Simulation summary

Crystal, Space group, Functional, Remark, Calculated E_gap [eV]
CrCo₇, P4/mmm, PBEsol, doubtful, 0.0
Pd₂NiPtGe₂, P4̄m2, r2SCAN, -, 0.0